Benchmark for K2NaZnB5O10 (C2/c)

### Density
| source | value | notes |
|---|---|---|
| r²SCAN | 2.58 g/cm³ | calculated |
| expt. | 2.663 g/cm³ | X-ray density |